compound, method, result
N2H4/Ru(10-15) adsorption system, rev-vdW-DF2, "vibrational zero-point energy change accompanying adsorption 0.07 eV; sum of net atomic Bader charges over the adsorbate 0.17 e; ΔWF on adsorption, 1.35 nm² per adsorbate -0.98 eV; ω_max of the adsorbate (harmonic) 3413 cm-1"
Al(CH3CH(CH2)CH3)2(N(CH3)2) adsorbed on Al/Sc-terminated Al3Sc(111), rev-vdW-DF2, "vibrational zero-point energy change accompanying adsorption -0.02 eV; sum of net atomic Bader charges over the adsorbate -0.46 e; ΔWF on adsorption, 2.03 nm² per adsorbate -0.27 eV; ω_max of the adsorbate (harmonic) 2997 cm-1"